Calculated properties

Task: estimate the PBEsol ΔSCF on r2SCAN+rVV10 geometries result for a surface Ni atom (bonded to H and 4 Si, and to Al of the adsorbate; 0.1 Å above the adsorbate-free surface's top heavy atom) beside reacted AlH3(NMe3) (split into C3H11AlN (on Ni and Si) and H (on Si)) on bare Pnma-NiSi(010) (shortest cell edge along b) (surface coverage 0.89 nm⁻²) (remark: its lab check passed, but had no case like this; the thin slab distorts; the surface is metastable, as it has a lower form; its calibration, in a metal, may not carry over; other products may be lower).
Answer: Ni 2p3/2 BE (vs. E_F, one-point calibration to experiment) 853.50 eV

Task: estimate the r2SCAN ΔSCF on r2SCAN+rVV10 geometries result for a surface Ni atom (bonded to 6 Al and 4 Ni, and to N of the adsorbate; 0.2 Å below the adsorbate-free surface's top heavy atom) beside intact adsorbed Co(CO)3(NO) on bare NiAl (110) substrate (surface coverage 1.08 nm⁻²) (remark: its lab check passed, but had no case like this).
Answer: Ni 2p3/2 BE (vs. E_F, one-point calibration to experiment) 853.06 eV, E_B(Ni 2p3/2) − E_B(substrate Ni 2p3/2) 0.19 eV, initial-state term of ΔE_B(Ni 2p3/2) relative to the substrate line 0.27 eV and ΔBE_final(Ni 2p3/2) vs. substrate peak -0.08 eV